First-principles data

clean m-ZrO2(-111), surface Zr atom (bonded to 6 O, and to Xe of the adsorbate; 1.2 Å below the adsorbate-free surface's top heavy atom) beside reacted XeF2 (split into Xe (on Zr) and 2 × F (on Zr)), surface coverage 0.75 nm⁻²
functional: r²SCAN ΔSCF on r²SCAN+rVV10 geometries
remark: its lab check passed, but had no case like this; its calibration, in a metal, may not carry over; other products may be lower; less sure for a transition metal in a compound
zirconium 3d5/2 ionisation energy referred to the adsorbate-free surface's vacuum level after calibration against a single measured line: 186.83 eV